DFT results

Mg₂Ac₂Ge₂IBr (space group No. 10) | B3PW91 | computed energy band gap 1.8 eV
Au8Ag, (110) film, about 12 Å thick ({100} on the underlying cubic axes), with Pt for the outermost Au | HSEsol | computed energy band gap 0.0 eV
Hf₄CuGa (space group No. 124) | HSE06 | computed energy band gap 0.0 eV
orthorhombic perovskite ZnGeO₃ | LDA | computed energy band gap 2.1 eV